First-principles data

| Compound | Symmetry | System | Functional | Remark | Result | measured |
|---|---|---|---|---|---|---|
| thortveitite-type Ca2As2O7 | C2/m | - | PBE+D3(BJ) | doubtful | orientationally averaged effective hole mass (harmonic average) 2.074 mₑ | - |
| 4H-ZnS | P63mc | -0.75% biaxial strain in the (0001) plane | LDA | - | orientationally averaged effective hole mass (harmonic average) 0.405 mₑ; E_strained − E_unstrained 1.125 meV atom⁻¹; avg. in-plane stress (+ = tension) -1.304 GPa | unstrained ZnS (phase not stated): hole mass = 0.57 m_e (weighted average) |
| monoclinic Tl3Cu5O4 | C2, no. 5 | - | PBEsol+U+D3(BJ) | - | orientationally averaged effective hole mass (harmonic average) 0.788 mₑ | - |
| Sc5AlN6 | C2/m | - | r²SCAN | - | orientationally averaged effective hole mass (harmonic average) 0.366 mₑ | - |